Calculated properties

Crystal	Symmetry	System	Method	Result
trigonal GaSbSe	P3̄m1, #164	-	r2SCAN+rVV10	shear modulus 17 GPa; Young's modulus 43 GPa
hexagonal WMn₂	P6₃/mmc, #194	-	r²SCAN	bulk modulus 158 GPa
tetragonal Na₅Nd₄Si₄O₁₆F	I4̄, #82	-	r²SCAN	bulk modulus 101 GPa
tetragonal ordered Mg₀.₂₅Zn₀.₇₅Te	I4̄2m, #121	temperature: 900, bands: hse06, doping: 19	Boltzmann transport at a constant relaxation time (r2SCAN's bands fitted to HSE06's, with spin-orbit coupling)	Seebeck coefficient with 10¹⁹ electrons per cm³ at 900 K from the bands alone -249 μV/K; conductivity mass with 10¹⁹ electrons per cm³ at 900 K 0.20 mₑ; complexity factor with 10¹⁹ electrons per cm³ at 900 K 1.2; peak power factor with electrons at 900 K for 10 fs 35.4 μW/(cm K²); peak power factor with electrons at 900 K for 10 fs along the best axis 41.8 μW/(cm K²); ratio of the best axis's peak power factor with electrons at 900 K to the worst axis's at that doping 1.8